First-principles data

Task: estimate the MACE-MPA-0 (machine-learned potential) result for Ta3MoRu4Au4 (space group Imm2).
Answer: average volume per atom 16 Å^3/atom

Q: What does r²SCAN+SOC give for Sc4PAsBi2 (space group P2/m)?
A: The average volume per atom is 23 Å^3/atom.